Calculated properties

Calculations on the (110) facet of CsCl-type CsBr (9.0 Å thick film) with WC (remark: doubtful: it includes the strain energy of another functional's geometry) yield an E$_{surf}$ of 0.14 J/m^2.
With LDA, we obtain for a two-dimensional structure of ZrSnSe$_{2}$S$_{2}$ in P2/m (3L) (remark: doubtful) a WF of 6.22 eV.
With LDA, we obtain for 1T-CrTe$_{2}$ a density of states N(E) averaged over approximately E$_{F}$ ± 0.2 eV of 0.542 states/eV per atom, a mean carrier speed at the Fermi energy of 4.930 10⁵ m/s, an electron spin polarization in an energy window around E$_{F}$ of 43.55 % and a highest spin magnetic moment among all atomic sites of 3.237 Bohr magnetons.
Calculations on a two-dimensional structure of BiSbO$_{2}$Br$_{2}$ with PBEsol yield an EA of 4.88 eV.
With PBEsol, we obtain for a two-dimensional structure of HfPtS$_{4}$ a highest phonon frequency at q = 0 for the cell used in the calculation of 338.0 cm^-1.
With PBEsol, we obtain for a Nb-for-Ti substitution in VTiCN in R3m (substituted fraction x = 1/7) a unit-cell edge length a of 2.957 Å, a cell parameter along the c axis of 14.53 Å, an average nearest-neighbor distance at the 6-coordinate dopant site of 2.143 Å and a ΔV$_{atom}$/V$_{atom}$ of 1.166 %.
Calculations on a Cl-for-S substitution in CaS in R-3m (1-in-16 doping, with +1.2% equibiaxial strain parallel to (111)) with PBEsol (remark: doubtful: it includes the strain energy of another functional's geometry) yield a ΔE$_{sub}$ of 0.75 eV.
Calculations on a Si-for-N substitution in Li$_{4}$NH in I4$_{1}$/a (substituted fraction x = 1/10) with HSE06@PBE yield a calculated maximum gap around the Fermi energy of 1.030 eV, a calculated energy gap between occupied and unoccupied states of 1.021 eV, a total magnetic moment per cell of 1 Bohr magnetons and a highest spin magnetic moment among all atomic sites of 0.184 Bohr magnetons.
With PBE, we obtain for a two-dimensional structure of MgI$_{2}$ a unit-cell edge length a of 4.205 Å, an average nearest-neighbor distance ⟨d$_{NN}$⟩ of 2.949 Å, a geometric thickness (center to center of the outermost atoms) of 3.348 Å and an avg. distance from Mg to its 6 NNs of 2.949 Å.
Calculations on a neutral N interstitial in Y$_{3}$Al$_{2}$InN$_{6}$ in P31m (simulation box of 36 atoms) with PBEsol yield a maximum host-atom displacement of 0.933 Å.
Calculations on a sheet of HfZrSe2S2 with PBEsol yield an EA of 5.35 eV.
With HSE06@PBE, we obtain for the (11-20) facet of SrGaSiH in P3m1 (4.2 Å thick film) a calculated VBM–CBM gap of 1.10 eV.
Calculations on TaNbV$_{2}$O$_{10}$ in P1 with PET-OMAD-S (machine-learned potential) yield an arithmetic mean of the Voigt and Reuss shear moduli of 35.42 GPa, a VRH Young's modulus of 97.87 GPa, a highest phonon frequency at q = 0 for the cell used in the calculation of 1025 cm^-1 and a NbVO$_{5}$–TaVO$_{5}$ mixing energy (Cm endmembers as reference) of 1.988 meV per atom.
In experiments on bulk AlCu (body-centered orthorhombic), the band gap is 0 eV (metallic, no gap). Calculations on the (10-11) facet of AlCu in R-3m (4.8 Å thick film) with rev-vdW-DF2 yield a calculated VBM–CBM gap of 0.00 eV.
Calculations on the (001) facet of CaI$_{2}$ in Pnnm (11.4 Å thick film) with PBEsol yield an ionization potential (IP) of 5.95 eV.
Measurements on Bi2Te3 (R-3m) find an ionisation energy of 5.3 eV (photoemission threshold). Calculations on a two-dimensional structure of Bi$_{2}$Te$_{3}$ in R-3m (2L) with LDA yield an ionization potential (IP) of 5.22 eV.
With PBEsol, we obtain for PtPdSi$_{2}$ in P2$_{1}$/m ((010) biaxial strain ε$_{∥}$ = -3%, ordered-cell indexing) a density of states N(E) averaged over approximately E$_{F}$ ± 0.4 eV of 0.228 states/eV per atom.
Calculations on the (11-20) facet of PtAg in P-6m2 (5.6 Å thick film) with PBE yield a WF of 4.75 eV.
Calculations on SrPtAs in P6$_{3}$/mmc with PET-OMat-S (machine-learned potential) yield a V/N of 24.2 Å3/atom.
Calculations on the (10-10) facet of PtSb$_{2}$ in P-3m1 (6.9 Å thick film) with r2SCAN (remark: doubtful: it includes the strain energy of another functional's geometry) yield an E$_{surf}$ of 0.64 J/m^2.
With optB86b-vdW, we obtain for a sheet of InSbSeTe2 in R3m (3 layers) (remark: doubtful) a WF of 5.50 eV.
With r2SCAN, we obtain for ordered MoS$_{0.75}$Te$_{1.25}$ in Cm a calculated maximum gap around the Fermi energy of 0.626 eV and a calculated energy gap between occupied and unoccupied states of 0.626 eV.
With HSE06, we obtain for a slab cut parallel to the (010) plane of SiCO$_{4}$ (around 8 Å in thickness, indices relative to the ordered structure's axes) a calculated minimum vertical band gap of 7.590 eV.
Calculations on Li$_{2}$Zn$_{2}$AsP in P-4m2 with HSE06@PBE yield a calculated VBM–CBM gap of 1.63 eV.